Calculated properties

We ran HSE06 hybrid DFT on a Sc substitutional on Sn (Sc_Sn) in rutile SnO₂ (q = 0, S = 1/2, approximate Cs symmetry) and found that its net spin on all the O atoms is 1.02 electrons, its net spin on all the Sc atoms is -0.01 electrons and its net spin on all the Sn atoms is -0.02 electrons.